Computed values

A (10-10)-oriented slab of Y3NiIn5 (~13 Å thick, indexed on the ordered crystal's axes, outermost In replaced by Ga) was studied in LDA, where its theoretical band gap equals 0.0 eV. Within r²SCAN, a (001)-oriented slab of HfCrP (t ≈ 8 Å, outermost Hf atoms replaced with Nb) (remark: doubtful) is found to have a theoretical band gap of 0.0 eV. Within HSE06, the (101) surface of TiRu5Si4 (P4/mmm) (8.6 Å thick) is found to have a theoretical band gap of 0.0 eV. The (100) surface of LaHf2Ir2 (I4/mmm) (4.5 Å thick) was studied in HSE06, where its theoretical band gap equals 0.0 eV.